First-principles data

At the the study of doping limits (r2SCAN, against HSE06's band edges) level, MgHg3S4 [P-43m] shows a CBM energy minus n-type Fermi-level pinning energy of -0.54 eV.
According to the study of doping limits (r2SCAN+rVV10, against HSE06's band edges), MgCd7Te8 [F-43m] has a CBM energy minus n-type Fermi-level pinning energy of -0.17 eV, a p-type doping limit above the VBM of -0.04 eV and a minimum of the electron and hole doping limits of -0.17 eV.
At the the study of doping limits (r2SCAN+rVV10, against HSE06's band edges) level, Hg5Ga2Se8 [I-4m2] shows a CBM energy minus n-type Fermi-level pinning energy of -0.37 eV and a p-type doping limit above the VBM of 0.56 eV.
At the the study of doping limits (r2SCAN, against HSE06's band edges) level, alpha'-strontium orthosilicate shows a CBM energy minus n-type Fermi-level pinning energy of 0.96 eV.
According to the study of doping limits (r2SCAN+rVV10, against HSE06's band edges), strontium thiogallate [Cccm] has a CBM energy minus n-type Fermi-level pinning energy of 0.53 eV and a p-type doping limit above the VBM of 0.49 eV.
At the the study of doping limits (r2SCAN, against HSE06's band edges) level, Zn2PN3 [Cmc2_1] shows a CBM energy minus n-type Fermi-level pinning energy of 0.74 eV, a p-type doping limit above the VBM of 0.47 eV and a larger of the n-type and p-type doping limits of 0.74 eV.
According to the study of doping limits (r2SCAN+rVV10, against HSE06's band edges), NaSi2N3 [Cmc2_1] has a CBM energy minus n-type Fermi-level pinning energy of 1.55 eV, a p-type doping limit above the VBM of -0.27 eV and a minimum of the electron and hole doping limits of -0.27 eV.
At the the study of doping limits (r2SCAN+rVV10, against HSE06's band edges) level, Hg3In2Te6 [C2] shows a CBM energy minus n-type Fermi-level pinning energy of 0.13 eV and a p-type doping limit above the VBM of 0.34 eV.
According to the study of doping limits (r2SCAN, against HSE06's band edges), BaSr2O3 [P-3m1] has a CBM energy minus n-type Fermi-level pinning energy of -0.11 eV and a p-type doping limit above the VBM of 0.45 eV.
According to the study of doping limits (r2SCAN+rVV10, against HSE06's band edges), GaAlP2 [P-4m2] has a CBM energy minus n-type Fermi-level pinning energy of -0.50 eV, a p-type doping limit above the VBM of -0.27 eV and a larger of the n-type and p-type doping limits of -0.27 eV.
At the the study of doping limits (r2SCAN+rVV10, against HSE06's band edges) level, Hg2ZnTe3 [Cc] shows a CBM energy minus n-type Fermi-level pinning energy of -0.20 eV, a p-type doping limit above the VBM of -0.47 eV and a minimum of the electron and hole doping limits of -0.47 eV.
At the the study of doping limits (r2SCAN+rVV10, against HSE06's band edges) level, Bi2Sn3Te6 [R-3m] shows a CBM energy minus n-type Fermi-level pinning energy of 0.41 eV and a p-type doping limit above the VBM of -0.19 eV.
According to the study of doping limits (r2SCAN, against HSE06's band edges), pyrite-type stannic oxide [Pa-3] has a CBM energy minus n-type Fermi-level pinning energy of -2.32 eV, a p-type doping limit above the VBM of 1.30 eV and a minimum of the electron and hole doping limits of -2.32 eV.
According to the study of doping limits (r2SCAN, against HSE06's band edges), magnesium metaborate [C2/c] has a CBM energy minus n-type Fermi-level pinning energy of 3.50 eV and a p-type doping limit above the VBM of 0.86 eV.
At the the study of doping limits (r2SCAN, against HSE06's band edges) level, ZnSiAsP [I2_12_12_1] shows a CBM energy minus n-type Fermi-level pinning energy of 0.15 eV and a p-type doping limit above the VBM of -0.20 eV.
According to the study of doping limits (r2SCAN+rVV10, against HSE06's band edges), Ba4As4Se11 [Pnnm] has a CBM energy minus n-type Fermi-level pinning energy of 0.498 eV.
At the the study of doping limits (r2SCAN, against HSE06's band edges) level, silver metagermanate [P2_12_12_1] shows a CBM energy minus n-type Fermi-level pinning energy of -0.40 eV and a p-type doping limit above the VBM of -0.37 eV.
According to the study of doping limits (r2SCAN, against HSE06's band edges), Cd8Te7S [F-43m] has a CBM energy minus n-type Fermi-level pinning energy of -0.64 eV, a p-type doping limit above the VBM of -0.22 eV and a minimum of the electron and hole doping limits of -0.64 eV.
According to the study of doping limits (r2SCAN, against HSE06's band edges), γ-C2S has a CBM energy minus n-type Fermi-level pinning energy of 0.00 eV and a p-type doping limit above the VBM of 0.61 eV.
According to the study of doping limits (r2SCAN+rVV10, against HSE06's band edges), BaAs2Se4 [P21/c] has a CBM energy minus n-type Fermi-level pinning energy of 0.49 eV, a p-type doping limit above the VBM of 0.09 eV and a minimum of the electron and hole doping limits of 0.09 eV.
At the the study of doping limits (r2SCAN, against HSE06's band edges) level, Cu2ZnSiSeS3 [Cm] shows a CBM energy minus n-type Fermi-level pinning energy of 1.45 eV and a p-type doping limit above the VBM of 0.18 eV.
According to the study of doping limits (r2SCAN, against HSE06's band edges), Hf7TiO16 [P1] has a CBM energy minus n-type Fermi-level pinning energy of 0.04 eV.
According to the study of doping limits (r2SCAN, against HSE06's band edges), Zn2InSbO6 [R3] has a CBM energy minus n-type Fermi-level pinning energy of -0.32 eV, a p-type doping limit above the VBM of 1.98 eV and a minimum of the electron and hole doping limits of -0.32 eV.
According to the study of doping limits (r2SCAN, against HSE06's band edges), CdGaON [Pca21] has a CBM energy minus n-type Fermi-level pinning energy of -1.26 eV and a p-type doping limit above the VBM of 1.79 eV.
At the the study of doping limits (r2SCAN, against HSE06's band edges) level, PtSi3P2 [P1] shows a CBM energy minus n-type Fermi-level pinning energy of -0.41 eV and a p-type doping limit above the VBM of 0.34 eV.
At the the study of doping limits (r2SCAN+rVV10, against HSE06's band edges) level, CaAs2P [P-1] shows a CBM energy minus n-type Fermi-level pinning energy of -0.67 eV, a p-type doping limit above the VBM of -1.29 eV and a larger of the n-type and p-type doping limits of -0.67 eV.
At the the study of doping limits (r2SCAN+rVV10, against HSE06's band edges) level, Cu2HgSnSe3S [Cm] shows a CBM energy minus n-type Fermi-level pinning energy of -0.08 eV, a p-type doping limit above the VBM of 0.04 eV and a minimum of the electron and hole doping limits of -0.08 eV.
According to the study of doping limits (r2SCAN, against HSE06's band edges), Cs2TiS3 [Cmcm] has a CBM energy minus n-type Fermi-level pinning energy of -0.41 eV.
At the the study of doping limits (r2SCAN, against HSE06's band edges) level, Cu3PS4 [Pmn21] shows a CBM energy minus n-type Fermi-level pinning energy of 1.07 eV, a p-type doping limit above the VBM of -1.14 eV and a larger of the n-type and p-type doping limits of 1.07 eV.
According to the study of doping limits (r2SCAN, against HSE06's band edges), K2ZnSiTe4 [I-42m] has a CBM energy minus n-type Fermi-level pinning energy of 0.65 eV, a p-type doping limit above the VBM of 0.33 eV and a larger of the n-type and p-type doping limits of 0.65 eV.
At the the study of doping limits (r2SCAN+rVV10, against HSE06's band edges) level, HfSe2Br2 [C2/m] shows a CBM energy minus n-type Fermi-level pinning energy of 0.24 eV and a p-type doping limit above the VBM of -0.55 eV.
According to the study of doping limits (r2SCAN, against HSE06's band edges), In7AlP8 [F-43m] has a CBM energy minus n-type Fermi-level pinning energy of -0.63 eV and a p-type doping limit above the VBM of -0.19 eV.